Crystal	Space group	Theory	Density of states N(E) averaged over approximately EF ± 0.2 eV [states/eV per atom]
Zr2V2GeSi	P4mm	WC	0.490